Simulation summary

| formula | symmetry | functional | result |
|---|---|---|---|
| O7 V2 Y2 | Fd-3m | r²SCAN | crystal elongation from the Wulff construction 1; Wulff shape flatness 1; area-weighted mean surface energy from the Wulff construction 0.96 J/m2; formation energy ΔEf for a 5 nm crystallite -3.156 eV/atom |
| Hg4CdTe5 | I-4m2 | r2SCAN+rVV10 | crystal elongation from the Wulff construction 1; Wulff shape flatness 1.23; area-weighted mean surface energy from the Wulff construction 0.277 J/m2; formation energy ΔEf for a 5 nm crystallite -0.151 eV/atom; sphericity Ψ of the equilibrium particle shape 0.91 |